Computed values

When Ru5Ir3 (space group Pmm2, #25) is calculated with r2SCAN, the G-modulus is 185 GPa, the tensile modulus is 473 GPa, the Poisson's ratio ν is 0.28, the ρ is 16.3 g/cm^3, the bulk modulus of elasticity is 355 GPa and the Ranganathan–Ostoja-Starzewski anisotropy index is 0.21.

We ran r2SCAN+rVV10 on K2US3 (space group C2/m) and found that its G-modulus is 22.9 GPa, its tensile modulus is 57.6 GPa, its Poisson's ratio ν is 0.26, its ρ is 4.19 g/cm^3, its bulk modulus of elasticity is 38.9 GPa and its Ranganathan–Ostoja-Starzewski anisotropy index is 0.60.

We ran r2SCAN on Yb3AuIn3Ge2 (space group P-62m, #189) and found that its G-modulus is 39.6 GPa, its tensile modulus is 99.0 GPa, its Poisson's ratio ν is 0.25, its ρ is 9.75 g/cm^3, its bulk modulus of elasticity is 66.2 GPa and its Ranganathan–Ostoja-Starzewski anisotropy index is 0.18.

When ScFe3Si2 (space group P6/mmm) is calculated with r2SCAN, the G-modulus is 105 GPa, the tensile modulus is 256 GPa, the Poisson's ratio ν is 0.22, the ρ is 5.54 g/cm^3, the bulk modulus of elasticity is 151 GPa and the Ranganathan–Ostoja-Starzewski anisotropy index is 0.14.